Computed values

- hydroxylated monoclinic HfO2(-111), with 2.3 terminal OH and 2.3 bridging OH per nm², ordered monolayer of the aminosilane C12H29NSi (O-H* + R-SiMe2(NMe2) → O-SiMe2R* + HNMe2, R = octyl), 2.29 molecules per nm², 1 per cell: optB88-vdW on rev-vdW-DF2 geometries (remark: not checked against measurements) reaction energy per molecule relative to the uncoated surface and gas-phase molecules (negative = favorable) -1.85 eV
- clean rutile GeO$_{2}$(110) slab, ordered monolayer of the amine C4H11N (R-NH2 → RNH2*, R = butyl), molecular coverage 4.2 nm⁻², 3 per periodic cell: optB88-vdW on rev-vdW-DF2 geometries (remark: not checked against measurements; sensitive to the slab's thickness; not every molecule is bonded to the surface) reaction energy per molecule relative to the uncoated surface and gas-phase molecules (negative = favorable) -1.86 eV
- bare W(110) substrate, ordered monolayer of the carboxylic acid C7H5F9O2 (R-COOH → RCOO* + ½ H2, R = 1H,1H,2H,2H-perfluorohexyl), molecular coverage 3.54 nm⁻², 1 per periodic cell: optB88-vdW on rev-vdW-DF2 geometries (remark: not checked against measurements; a carboxylate has bent over, and binds through its carbon too) reaction energy per molecule relative to the uncoated surface and gas-phase molecules (negative = favorable) -2.91 eV
- 4H-SiC(0001) with one OH on every top-layer Si atom, ordered monolayer of the aminosilane C10H16F9NSi (O-H* + R-SiMe2(NMe2) → O-SiMe2R* + HNMe2, R = 1H,1H,2H,2H-perfluorohexyl), molecular coverage 2.04 nm⁻², 1 per periodic cell: optB88-vdW on rev-vdW-DF2 geometries (remark: not checked against measurements; on the hexagonally stacked one of this polytype's two terraces) reaction energy per molecule relative to the uncoated surface and gas-phase molecules (negative = favorable) -1.11 eV
- TiO$_{2}$(101) (anatase, clean surface), ordered monolayer of the phosphonic acid C12H24F3O3P (R-PO(OH)2 → RPO3H* + H*, R = 12,12,12-trifluorododecyl, H* on a surface anion), molecular coverage 2.58 nm⁻², 1 per periodic cell: rev-vdW-DF2 (remark: not checked against measurements) reaction energy per molecule relative to the uncoated surface and gas-phase molecules (negative = favorable) -3.18 eV, areal reaction energy ΔE/A (uncoated surface and gas as reference, ΔE < 0 favorable) -8.2 eV/nm²
- bare Al(111) substrate, ordered monolayer of the carboxylic acid C13H23F3O2 (R-COOH → RCOO* + ½ H2, R = 12,12,12-trifluorododecyl), molecular coverage 4.84 nm⁻², 1 per periodic cell: optB88-vdW on rev-vdW-DF2 geometries (remark: not checked against measurements; a thicker slab binds a little more weakly) reaction energy per molecule relative to the uncoated surface and gas-phase molecules (negative = favorable) -3.30 eV
- bare tetragonal SrTiO3(001), TiO2-ended, ordered monolayer of the thiol C8H18S (R-SH → RS* + H*, R = octyl, H* on a surface anion), molecular coverage 3.3 nm⁻², 1 per periodic cell: BEEF-vdW on rev-vdW-DF2 geometries (remark: not checked against measurements) reaction energy per molecule relative to the uncoated surface and gas-phase molecules (negative = favorable) -1.37 eV
- pristine (10-10) face of GaN, ordered monolayer of the carboxylic acid C7H6O2 (R-COOH → RCOO* + H*, R = phenyl, H* on a surface anion), molecular coverage 2.43 nm⁻², 2 per periodic cell: BEEF-vdW on rev-vdW-DF2 geometries (remark: not checked against measurements) reaction energy per molecule relative to the uncoated surface and gas-phase molecules (negative = favorable) -3.39 eV
- pristine (10-10) face of AlN, ordered monolayer of the alcohol C12H26O (R-OH → RO* + H*, R = dodecyl, H* on a surface anion), molecular coverage 3.24 nm⁻², 1 per periodic cell: BEEF-vdW on rev-vdW-DF2 geometries (remark: not checked against measurements) reaction energy per molecule relative to the uncoated surface and gas-phase molecules (negative = favorable) -3.75 eV
- uncoated hexagonal La$_{2}$O$_{3}$ (0001), ordered monolayer of the carboxylic acid C9H18O2 (R-COOH → RCOO* + H*, R = octyl, H* on a surface anion), molecular coverage 3.74 nm⁻², 2 per periodic cell: r2SCAN+rVV10 on rev-vdW-DF2 geometries (remark: not checked against measurements; includes a rearrangement of the surface) reaction energy per molecule relative to the uncoated surface and gas-phase molecules (negative = favorable) -2.77 eV
- bare Re(0001) substrate, ordered monolayer of the thiol C8H18S (R-SH → RS* + ½ H2, R = octyl), molecular coverage 4.36 nm⁻², 2 per periodic cell: rev-vdW-DF2 (remark: not checked against measurements) reaction energy per molecule relative to the uncoated surface and gas-phase molecules (negative = favorable) -2.64 eV, areal reaction energy ΔE/A (uncoated surface and gas as reference, ΔE < 0 favorable) -11.5 eV/nm², bare-substrate work function 5.28 eV
- bare Co(0001), ordered monolayer of the carboxylic acid C13H23F3O2 (R-COOH → RCOO* + ½ H2, R = 12,12,12-trifluorododecyl), 4.76 molecules per nm², 1 per cell: rev-vdW-DF2 (remark: not checked against measurements) reaction energy per molecule relative to the uncoated surface and gas-phase molecules (negative = favorable) -1.95 eV, areal reaction energy ΔE/A (uncoated surface and gas as reference, ΔE < 0 favorable) -9.3 eV/nm², bare-substrate work function 5.23 eV
- clean rutile SnO$_{2}$(110) slab, ordered monolayer of the thiol C11H24S (R-SH → RS* + H*, R = undecyl, H* on a surface anion), molecular coverage 3.11 nm⁻², 2 per periodic cell: optB88-vdW on rev-vdW-DF2 geometries (remark: not checked against measurements; sensitive to the slab's thickness) reaction energy per molecule relative to the uncoated surface and gas-phase molecules (negative = favorable) -3.05 eV
- clean alpha-Al$_{2}$O$_{3}$ (1-102), ordered monolayer of the thiol C10H5F17S (R-SH → RS* + H*, R = 1H,1H,2H,2H-perfluorodecyl, H* on a surface anion), molecular coverage 2.05 nm⁻², 1 per periodic cell: optB88-vdW on rev-vdW-DF2 geometries (remark: not checked against measurements) reaction energy per molecule relative to the uncoated surface and gas-phase molecules (negative = favorable) -2.74 eV
- bare Ru(0001) substrate, ordered monolayer of the phosphonic acid C7H9O3P (R-PO(OH)2 → RPO3H* + ½ H2, R = benzyl), molecular coverage 4.54 nm⁻², 2 per periodic cell: BEEF-vdW on rev-vdW-DF2 geometries (remark: not checked against measurements) reaction energy per molecule relative to the uncoated surface and gas-phase molecules (negative = favorable) -1.33 eV, bare-substrate work function 5.23 eV
- diamond(111), with one H on each top C atom, ordered monolayer of the alkene C12H7F17 (C-H* + R-CH=CH2 → C-CH2CH2R*, R = 1H,1H,2H,2H-perfluorodecyl), 3.04 molecules per nm², 1 per cell: r2SCAN+rVV10 on rev-vdW-DF2 geometries (remark: not checked against measurements) reaction energy per molecule relative to the uncoated surface and gas-phase molecules (negative = favorable) -1.30 eV